Within ωB97M-V//ωB97X-D3(BJ), gaseous Co(CO)(NO)(PH3) (name: carbonyl(nitrosyl)(phosphine)cobalt) (remark: not checked against measurements; spin-contaminated; not a one-electron transition, so may not be a spectrum's first strong band) is found to have a vertical ionisation energy (VIE) of 7.15 eV.
Within DFT (LDA), polar orthorhombic (Pca21) ZrO2 with Ce on 12.5% of the cation sites, with the dopants filling adjacent cation planes in turn, normal to the polar phase's a axis (stress-free, Zr28Ce4O64 cell, lowest unconstrained path found for polarization reversal in 32 formula units) (remark: not checked against measurements) is found to have an activation barrier for ferroelectric switching of 12.5 meV per formula unit.